Simulation summary

When the aluminum–fluorine complex (Al$_{\mathrm{Si}}$–F$_{\mathrm{O}}$) in hafnon (hafnium(IV) silicate) (charge state 0, Cs symmetry) is calculated with HSE06 at r2SCAN's lattice, the mean distance from Al to 3 O neighbours (for the defect's Al) is 1.701 Å and the bond length F-Al (at the defect) is 1.762 Å.